Calculations on gaseous SiMe3Et (name: ethyltrimethylsilane) with binary-encounter-Bethe (BEB) theory on G0W0 levels//ωB97X-D3(BJ) (remark: not checked against measurements) yield a total electron ionization cross section at 100 eV of 18.6 Å², a total electron ionization cross section at 200 eV of 14.4 Å², a total electron ionization cross section at 500 eV of 8.25 Å² and a total electron ionization cross section at 1000 eV of 4.95 Å².
Calculations on gaseous InMe2F (name: fluorodimethylindium) with binary-encounter-Bethe (BEB) theory on G0W0 levels//ωB97X-D3(BJ) (remark: not checked against measurements) yield a total electron ionization cross section at 100 eV of 11.7 Å², a total electron ionization cross section at 200 eV of 9.80 Å², a total electron ionization cross section at 500 eV of 6.08 Å² and a total electron ionization cross section at 1000 eV of 3.78 Å².
Calculations on gaseous SiMe4 (name: tetramethylsilane) with binary-encounter-Bethe (BEB) theory on G0W0 levels//ωB97X-D3(BJ) (remark: not checked against measurements) yield a total electron ionization cross section at 100 eV of 15.8 Å², a total electron ionization cross section at 200 eV of 12.2 Å², a total electron ionization cross section at 500 eV of 6.96 Å² and a total electron ionization cross section at 1000 eV of 4.18 Å².
With binary-encounter-Bethe (BEB) theory on G0W0 levels//ωB97X-D3(BJ), we obtain for gaseous InCl2(hfac) (name: dichloro(hexafluoroacetylacetonato)indium) (remark: not checked against measurements) a total electron ionization cross section at 100 eV of 27.1 Å², a total electron ionization cross section at 200 eV of 23.7 Å², a total electron ionization cross section at 500 eV of 15.1 Å² and a total electron ionization cross section at 1000 eV of 9.50 Å².